## ZnTa2O6 (Imm2), (100) surface, ending in 2 O over ZnTa2O2
r²SCAN results
outer atoms move out from slab middle (O): -0.72 Å

## LiLa₄CuO₈ (Cmmm), (010) surface plane, outermost layer O, subsurface O and 2 La
r²SCAN results
outer atoms move out from slab middle (O): 0.00 Å

## Co₃C (Pnma), (100) surface plane, outermost layer Co, subsurface C
r²SCAN results
outer atoms move out from slab middle (Co): -0.16 Å

## MgCu2-type ScNi₂, (111) surface plane, outermost layer a half layer of Ni, subsurface Sc
r²SCAN results
outer atoms move out from slab middle (Ni): -0.12 Å

## Cr₅Si₃B (P6₃/mcm), (101̄0) surface plane, outermost layer Si, subsurface Cr
r²SCAN results
outer atoms move out from slab middle (Si): 0.03 Å

## NiMnO2F2 (P2/c), (100) surface, ending in half a plane of F over half a plane of Ni, half a plane of F and O
r2SCAN+U results
outer atoms move out from slab middle (F): -0.11 Å

## ErNi₄B (P6/mmm), (101̄1) surface plane, outermost layer a half layer of Er, subsurface Ni
r²SCAN results
outer atoms move out from slab middle (Er): -0.09 Å

## SnTaS2 (P63/mmc), (10-11) surface, ending in half a plane of Sn over S
r²SCAN results
outer atoms move out from slab middle (Sn): -0.38 Å

## NaAlF4 (Cmcm), (010) surface, ending in Na over 2 F
r²SCAN results
outer atoms move out from slab middle (Na): -0.38 Å

## Na₂NbO₂(AsO₄) (C2/c), (110) surface plane, outermost layer 2 O, subsurface Na
r²SCAN results
outer atoms move out from slab middle (O): -0.07 Å

## cubic Zr2C (Fd-3m), (100) surface, ending in Zr2C over Zr2C
r²SCAN results
outer atoms move out from slab middle (C): 0.02 Å

## tetragonal Rb₂TeI₆, (100) surface plane, outermost layer I, subsurface I and Rb₂TeI₂
r2SCAN+rVV10 results
outer atoms move out from slab middle (I): -0.03 Å

## Cs (Im-3m), (100) surface, ending in half a plane of Cs over Cs
r²SCAN results
outer atoms move out from slab middle (Cs): -0.12 Å

## chalcopyrite GaAs₀.₅P₀.₅ (I4̄2d), (110) surface plane, outermost layer Ga₂AsP, subsurface Ga₂AsP
r²SCAN results
outer atoms move out from slab middle (Ga): -0.43 Å
outer atoms move out from slab middle (P): 0.18 Å
outer atoms move out from slab middle (As): 0.25 Å

## Ni₃Sn (Pmmn), (010) surface plane, outermost layer a half layer of Ni, subsurface NiSn
r²SCAN results
outer atoms move out from slab middle (Ni): -0.33 Å

## FeB-type TiSi (Pnma), (100) surface, ending in Ti over Si
r²SCAN results
outer atoms move out from slab middle (Ti): -0.34 Å